DFT results

Compound	Space group	Method	Remark	Energy of mixing from Fe and Ni in the Fm-3m structure [meV/atom]
L12 FeNi3	Pm-3m, no. 221	PET-OMat-S (machine-learned potential)	doubtful: the cell and its end members may not have kept one structure	-110.5